Computed values

A vacant I site (VI) in Cu2HfI6 (P-3) was studied in the study of a defect in HSE06 (in r2SCAN+rVV10's lattice), where its defect's donor level by HSE06, below the conduction-band bottom equals 0.40 eV, its defect's acceptor level by HSE06, above the valence-band top equals 2.10 eV and its defect's deepest level by HSE06, from the nearer band edge equals 0.40 eV.